Simulation summary

Q: What does r2SCAN ΔSCF on r2SCAN+rVV10 geometries give for an F atom (in C4F5; bonded to C; F-C 1.37 Å; one of 3 alike) of reacted hexafluorobutadiene (split into C4F5 (on N) and F (on Si)) on a-Si₃N₄ with 4.3 NH₂/nm² and 4.3 NH/nm² (coverage 0.86 per nm²) (remark: not checked against measurements; one small patch, and a learned potential made the glass; the surface is metastable, as it has a lower form; other products may be lower)?
A: The initial-state part of the F 1s shift (relative to F bonded to C in gaseous C4F6, a weighted mean over 6 such atoms) is -1.72 eV.

Q: What does ωB97M-V/SMD//B3LYP-D4 give for the breaking of the Ge-O bond in a cluster model of GeO₂, Ge(OH)F₂-OGe(OH)₃, on reaction with HF₂⁻ in the aqueous phase (3 further explicit waters, etchant at 1 mol/L, associative path) (remark: this method missed its lab check; no saddle was found, so a constrained structure stands in for it)?
A: The electronic energy of the Ge–O bond-forming first transition state with respect to the separated reactants is -69.4 kJ mol⁻¹.

Q: What does rev-vdW-DF2 give for substitutional F at the Se site in a freestanding 2H-WSe₂ monolayer under a tensile biaxial strain of 2% (remark: not checked against measurements)?
A: The neutral defect formation energy referenced to F₂ gas and solid Se is -0.28 eV.

Q: What does r2SCAN+rVV10 give for a C atom (in C4H11N2Sb; bonded to 3 H and N; C-N 1.45 Å) of the adsorbed product of the step O-Sb(NMe2)2* + H → O-Sb(NMe2)(NMeCH2)* + H2 (earlier: Sb(NMe2)3 binds at O-H and loses NMe2 as HNMe2) on α-cristobalite SiO₂(101) slab with single (Q3) silanols at a coverage of 4.9 nm⁻² (coverage 0.61 per nm²) (remark: the product may have lower forms)?
A: The C-H bond distance is 1.09 angstrom and the perpendicular height above the outermost heavy atom of the adsorbate-free substrate is 3.0 angstrom.

Q: What does HSE06//r2SCAN+rVV10 give for the reaction 1/2 O2(g) → O(surface) on O-covered GaAs(110) at a coverage of 26.6 O atoms/nm², starting from the clean surface (1.35 nm² cell) (remark: r2SCAN+rVV10 missed its lab check on metals; a rebuilt layer, which a real surface needn't reach)?
A: The mean reaction energy between zero coverage and this coverage is -2.24 eV and the coverage-averaged reaction energy, 17.7 nm⁻² → this coverage is -2.19 eV.

Q: What does LAK ΔSCF on r2SCAN geometries give for an N atom (bonded to 5 Ta at 2.07 to 2.34 Å; 2.3 Å from the defect's centre; 4.0 Å into the electrode from the electrode's other outer plane) at interstitial O (3.3 Å into the electrode from the electrode's outer plane) in a stack of TaN(001)/amorphous Al₂O₃/TaN(001) with an excess of 4.8 O atoms nm⁻² (remark: atoms' shifts narrowly missed their lab check; one small model of the interface; the stack has a lower, rebuilt form; includes a wider rearrangement of the stack)?
A: The N 1s XPS peak position in binding energy (E_F = 0, calibrated to one measured peak) is 397.00 eV and the shift in the nitrogen 1s binding energy from its average in the interior of the electrode in the structure without the defect is -1.11 eV.

Q: What does ωB97M-V//ωB97X-D3(BJ) give for the gas-phase conversion of SiCl(CH₃)₃ to SiClI(CH₃)₂ via protonolysis by HI with release of CH₄ (remark: this method missed its lab check on activation energies)?
A: The activation enthalpy ΔH‡ at 298 K for the singlet pathway from isolated reactants is 145.7 kJ mol⁻¹.

Task: estimate the LAK on r2SCAN geometries result for an H atom (of a hydroxyl; nearest O at 1.089 and 1.37 Å; its O has Ga at 1.87 Å (which has 4 O), Ga at 1.88 Å (4 O)) at interstitial H (charge -1; as a hydroxyl; nearest metals Ga at 2.4 Å, Ga at 2.4 Å, Ga at 2.5 Å, Ga at 2.7 Å and In at 2.9 Å) in amorphous In-Ga-O with In:Ga = 1:2 (remark: such values missed their lab check, which had only other elements; a learned potential made the glass; metals trap two of the electrons, and in HSE06 such forms are almost never as stable as charge +1; includes a lasting rearrangement of the glass).
Answer: ²H NMR quadrupolar coupling parameter C_Q 0.054 MHz and EFG asymmetry parameter η 0.38